DFT results

Crystal & Case & Functional & Remark & Thermodynamic threshold energy at 0 K [eV] \\
\hline
gas-phase dissociative electron attachment e⁻ + Ni(CO)2(CNMe) → Ni(CO)(CNMe)⁻ + CO & CNMe: methyl isocyanide & ωB97M-V//ωB97X-D3(BJ) & not checked against measurements; the double hybrid and the other functionals disagree & 0.95 \\
gas-phase dissociative electron attachment e⁻ + Ir(NMe2) → Ir⁻ + NMe2 & - & PBE0-D3(BJ)//ωB97X-D3(BJ) & not checked against measurements & 1.31 \\
O⁺ + Cu + 2e⁻ channel in the electron ionization of gas-phase CuO & - & PBE0-D3(BJ)//ωB97X-D3(BJ) & not checked against measurements & 16.53 \\
the gas-phase dissociative ionization e⁻ + TiCl4(PH3) → TiCl3(PH3)⁺ + Cl + 2 e⁻ & - & B2GP-PLYP-D3(BJ)//ωB97X-D3(BJ) & not checked against measurements & 10.70 \\
the gas-phase dissociative electron attachment e⁻ + WPhF5 → WF5⁻ + Ph & - & B2GP-PLYP-D3(BJ)//ωB97X-D3(BJ) & not checked against measurements & 0.41 \\
gas-phase EI fragmentation HNiPr$_{2}$ + e⁻ → [(CH$_{3}$)$_{2}$CHNHCH(CH$_{2}$)CH$_{3}$]⁺ (rearrangement ion) + H + 2e⁻ & parent molecule: diisopropylamine & ωB97M-V//ωB97X-D3(BJ) & - & 8.56 \\
gas-phase dissociative electron attachment e⁻ + SeMe(iPr) → SeMe⁻ + iPr & - & B2GP-PLYP-D3(BJ)//ωB97X-D3(BJ) & not checked against measurements & 0.81 \\
electron-impact ion-pair formation from gas-phase BH$_{3}$(OH$_{2}$) giving BH$_{2}$(OH$_{2}$)⁺ and H⁻ & - & ωB97M-V//ωB97X-D3(BJ) & not checked against measurements & 9.18 \\
gas-phase electron-impact dissociative ionization WF$_{2}$(OH) + e⁻ → F⁺ + WF(OH) + 2e⁻ & - & r2SCAN-D4//ωB97X-D3(BJ) & not checked against measurements; a ground state's spin is unsure & 23.33 \\
gas-phase ion-pair formation e⁻ + Ti(NH2)(NMe2)2 → Ti(NH2)(NMe2)⁺ + NMe2⁻ + e⁻ & - & r2SCAN-D4//ωB97X-D3(BJ) & not checked against measurements & 9.08 \\
Br-loss channel forming GeCl$_{2}$⁻ in DEA to gaseous GeCl$_{2}$Br & - & CCSD(T)//ωB97X-D3(BJ) & not checked against measurements & -0.12 \\
the gas-phase dissociative electron attachment e⁻ + Fe(O2CH)2 → Fe(O2CH)⁻ + O2CH & - & PBE0-D3(BJ)//ωB97X-D3(BJ) & not checked against measurements & 3.80 \\
dissociative electron attachment to gas-phase NiOBr yielding O⁻ and NiBr & - & PBE0-D3(BJ)//ωB97X-D3(BJ) & not checked against measurements & 2.02 \\
gas-phase dissociative ionization e⁻ + ZrF4(thf) → ZrF3(thf) + F⁺ + 2 e⁻ & thf: tetrahydrofuran & r2SCAN-D4//ωB97X-D3(BJ) & not checked against measurements & 24.27 \\
the gas-phase dissociative ionization e⁻ + GaCl(NMe2)2 → Ga(NMe2)2⁺ + Cl + 2 e⁻ & - & B2GP-PLYP-D3(BJ)//ωB97X-D3(BJ) & not checked against measurements & 10.68 \\
the gas-phase ion-pair formation e⁻ + Nb(OEt)5 → Nb(OEt)4⁺ + OEt⁻ + e⁻ & - & PBE0-D3(BJ)//ωB97X-D3(BJ) & not checked against measurements & 6.93 \\
the gas-phase dissociative electron attachment e⁻ + GaH3(SMe2) → GaH2(SMe2) + H⁻ & - & B2GP-PLYP-D3(BJ)//ωB97X-D3(BJ) & not checked against measurements & 2.92 \\
dissociative electron attachment to gas-phase Rh(C$_{2}$H$_{4}$)(CO) producing Rh(CO)⁻ and C$_{2}$H$_{4}$ & - & r2SCAN-D4//ωB97X-D3(BJ) & not checked against measurements & 0.21 \\
gas-phase electron-impact dissociative ionization SbFBr$_{2}$ + e⁻ → F⁺ + SbBr$_{2}$ + 2e⁻ & - & PBE0-D3(BJ)//ωB97X-D3(BJ) & not checked against measurements & 21.82 \\
F-loss channel forming WF$_{3}$(OH)⁻ in DEA to gaseous WF$_{4}$(OH) & - & PBE0-D3(BJ)//ωB97X-D3(BJ) & not checked against measurements & 3.40 \\
gas-phase dissociative ionization e⁻ + SiMe2(vinyl) → SiMe(vinyl) + CH3⁺ + 2 e⁻ & - & PBE0-D3(BJ)//ωB97X-D3(BJ) & not checked against measurements & 12.77 \\
gas-phase reaction e + MnCl → Mn⁺ + Cl + 2e & - & r2SCAN-D4//ωB97X-D3(BJ) & not checked against measurements & 11.05 \\
e + Si$_{2}$Cl$_{6}$ → Cl + Si(SiCl$_{3}$)Cl$_{2}$+ + 2e (dissociative ionization, gas phase) & - & CCSD(T)//ωB97X-D3(BJ) & not checked against measurements & 12.14 \\
formation of the RuF⁺/OH⁻ ion pair in electron collisions with free RuF(OH) molecules & - & B2GP-PLYP-D3(BJ)//ωB97X-D3(BJ) & not checked against measurements & 10.59 \\